First-principles data

Task: estimate the optB88-vdW on rev-vdW-DF2 geometries result for an ordered monolayer of the thiol C11H24S (R-SH → RS* + ½ H2, R = undecyl) on bare Ta(110) substrate (3.72 molecules per nm², 2 per cell) (remark: this kind of calculation missed its lab check; such changes were mostly too negative; noisy by about 0.05 eV).
Answer: ΔWF upon coating -2.05 eV